Calculated properties

trigonal BaBe2Al2HfO8 (P-3) | HSE06 | energy of formation: -3.08 eV per atom
cubic ZrNH (F-43m), compare: mixture | LDA against the same mixture | energy in LDA above the mixture of its competing phases: 49 meV per atom